We ran HSE06 hybrid DFT on V4C2InSn (space group P-6m2) (on the lattice of V4C2SnGe) and found that its density of states within about 0.2 eV of the Fermi level is 0.355 states/eV per atom. When CrMoSi3C5 (space group R3m) is calculated with r2SCAN meta-GGA, the volume is 11 Å³/atom.